Formula; System; Functional; Remark; Partial charge of the attacked tantalum from Bader analysis [e]; Leaving O Bader charge [e]; Partial charge (Bader) on the attacking H of the molecule [e]; Bader effective charge of the H atom that undergoes transfer [e]
Ta2O5 glass; reaction Ta-O + H2 → Ta-H + H-O of one molecule with one Ta-O bond, one 2.02 Å bond taken as typical, in a 167° Ta–O–Ta linkage with 6 O on the attacked Ta and 2 Ta on the leaving-group O, reactant state with the molecule nearby; r2SCAN+rVV10; a learned potential made the glass; 2.99; -1.13; 0.01; -0.01